Formula	Space group	Method	Result
trigonal KAg3Mn(CN)6	P312	r2SCAN shifted to the HSE06 gap	E_onset (direct absorption, α = 1/μm) 3.26 eV; calculated blueshift of the absorption onset from the bandgap 0.02 eV; E_onset (direct absorption, α = 10/μm) 4.19 eV; direct optical absorption coefficient α at λ = 589 nm 0.00 per μm; ideal solar cell efficiency for a 0.5 μm thick absorber with direct absorption only 2.1 %
Cs3AcSb2O6	P-3m1	hybrid DFT (HSE06)	calculated lowest direct bandgap 4.13 eV; calculated band gap including spin-orbit coupling 4.01 eV; calculated SOC-corrected minimum direct gap 4.07 eV